{"compound": "HfZrO₄", "space_group": "Pc", "system": "Co at the Hf position (Co(Hf)), polar orthorhombic phase, Hf and Zr in alternate (001) planes, charge -1, spin 2, about C1 symmetry, nucleus: Co with 6 O at 1.86 to 2.22 Å, part of the defect and with the most spin", "method": "r²SCAN on HSE06 geometries", "N↑ − N↓ in the atom's Voronoi cell [electrons]": 3.065}
{"compound": "vapor-phase oxidative addition (OA) step Rh(CH₂CHCH₂)(CO) + HBr → RhH(CH₂CHCH₂)Br(CO)", "method": "r²SCAN-D4//ωB97X-D3(BJ)", "remark": "the same calculation in ωB97M-V missed its lab check on transition metals' reaction enthalpies", "heat of reaction ΔH at 298 K [kJ mol⁻¹]": -143.9}
{"compound": "gas-phase dissociation LaCp2H⁺ (rearranged) → LaCpH + Cp⁺", "method": "ωB97M-V//ωB97X-D3(BJ)", "remark": "not checked against measurements", "D(0 K) [eV]": 6.20}
{"compound": "zircon-type HfSiO₄", "system": "pair made of F at the O position and an O monovacancy (F(O)–V(O)), charge 0, spin 1/2, about Cs symmetry, nucleus: F with 2 Hf at 2.06 to 2.27 Å and 1 Si at 2.35 Å, part of the defect, 2.35 Å from the atom with the most spin", "method": "PBEsol on HSE06 geometries", "remark": "this charge is never the stable one; in a test radical the isotropic part was over 25% off the all-electron value", "isotropic ¹⁹F hyperfine coupling constant [MHz]": 477, "¹⁹F dipolar hyperfine coupling T (A∥ = A_iso + 2T) [MHz]": 49.9}
{"compound": "SiH3SiH2 adsorbed on Ni/Si-terminated NiSi(111) precovered with 1.9 (EtCp) per nm²", "system": "1.54 nm² cell", "method": "optB88-vdW//rev-vdW-DF2", "remark": "the same calculation in rev-vdW-DF2 missed its lab check on clean surfaces", "formation energy relative to SiH₄(g) and H₂(g) [eV]": -1.11}
{"compound": "the reaction O3* → O2* + O* on Ru(10-15) precovered with 0.6 cymene per nm²", "system": "1.69 nm² cell, cymene: p-cymene", "method": "rev-vdW-DF2", "remark": "this method missed its lab check on clean surfaces' barriers; the search may have missed a lower arrangement of the layer; no saddle, as the path falls straight to the products; a reactant or product has no intact minimum", "Ea,app along the proposed path (gas-phase reactant as reference) [eV]": -3.88}
{"compound": "SiH₂F₂ adsorbed on the Si-terminated Mo₅Si₃(110) surface", "method": "r²SCAN+rVV10//rev-vdW-DF2", "remark": "the same calculation in rev-vdW-DF2 missed its lab check on binding energies", "Gibbs adsorption energy within the harmonic approximation at 200 °C and 10 Pa [eV]": -0.16, "Gibbs adsorption energy within the harmonic approximation at 300 °C and 10 Pa [eV]": 0.10, "Gibbs adsorption energy within the harmonic approximation at 400 °C and 10 Pa [eV]": 0.34}
{"compound": "OH⁻-induced splitting of the Sn–N bond in the oxidized tin nitride surface model SnF₃-NHSn(OH)₃ under aqueous conditions", "system": "explicit solvation by 3 extra waters, 1 molar etchant, hydrolytic mechanism", "method": "ωB97M-V/C-PCM//B3LYP-D4", "remark": "this method missed its lab check; includes the metal's uptake of water; the metal may hold too few waters; forms with a further bridge, which can be much lower, were left out", "relative Gibbs energy of the pre-reactive complex (25 °C, separated reactants as zero) [kJ mol⁻¹]": -280.2, "product-complex free energy at 25 °C, referenced to the free reactants [kJ mol⁻¹]": -272.6}